Computed values

With r²SCAN+rVV10, we obtain for the etch step (*O)SiF3 + NF3(g) → *ONF2 + SiF4(g) (NF3 breaking the last Si-O back bond; once the site has reacted with 1 HF) on a-SiO2 (4.1 F/nm²) (at the Si that starts bonded to F at 1.56, F at 1.57, F at 1.57 and O at 1.61 Å, whose 1.61 Å bond breaks, 1.45 nm² cell) (remark: one patch of a glass that a learned potential made; one site of one small amorphous model; the surface is metastable, as it has a lower form) a change in outward dipole moment per cell from the initial surface to the transition state of 0.26 e Å and a dipole moment change Δμz per cell (z pointing out of the surface, after minus before the step, any volatile product removed) of -0.08 e Å.
With r²SCAN+rVV10, we obtain for the etch step (*N)SiF3 + COF2(g) → *N(COF) + SiF4(g) (COF2 breaking the last Si-N back bond; once the site has reacted with 2 HF) on β-Si3N4(0001) with 6.0 F and 6.0 NH per nm² (1.50 nm² cell) a change in outward dipole moment per cell from the initial surface to the transition state of -0.27 e Å and a dipole moment change Δμz per cell (z pointing out of the surface, after minus before the step, any volatile product removed) of -0.11 e Å.